[AM05] Ta3VPt4 in I4/mmm (remark: doubtful: it includes the strain energy of another functional's geometry): ΔH_mix relative to VPt (P4/mmm) and TaPt (P4/mmm) = 8.005 meV atom⁻¹